First-principles data

OH-terminated amorphous Al$_{2}$O$_{3}$ (7.2 OH nm⁻²), benzenethiol adsorbed, 1.11 nm² surface unit cell
functional: r2SCAN+rVV10
remark: one patch of a glass that a learned potential made; the slab has a lower form
d(S_ads–Al_surf), shortest: 2.67 Å
q$_{Bader}$ of the adsorbed molecule: 0.05 e